DFT results

compound  symmetry  case  theory  ZPL for capture of a valence-band hole (initial charge state 0) [eV]  Franck-Condon shift d_FC for capture of a hole by a center of charge 0 [eV]  average vibrational quantum for hole capture by a center of charge 0 [meV]  lower bound on the HR factor for hole capture at charge 0  classical nonradiative hole-trapping barrier (defect charge 0 before capture) [eV]  E_em (radiative h⁺ capture, initial charge 0) [eV]
MgZnSe₂  #115  substitutional antimony on the zinc site, ordered alloy  hybrid DFT (HSE06)  2.04  0.76  17  43.5  0.55  1.29